First-principles data

gaseous BCl2, name: boron dichloride by B2GP-PLYP-D3(BJ)//ωB97X-D3(BJ) (remark: not checked against measurements) -> vertical IP 8.77 eV, vertical first electron affinity 0.60 eV, adiabatic electron affinity 1.23 eV, VDE (anion) 2.04 eV
gaseous TiCl3(NMe2), name: trichloro(dimethylamido)titanium by r²SCAN-D4//ωB97X-D3(BJ) (remark: not checked against measurements) -> vertical IP 9.06 eV, adiabatic ionization energy 8.49 eV, vertical first electron affinity 1.20 eV, adiabatic electron affinity 1.77 eV, VDE (anion) 2.07 eV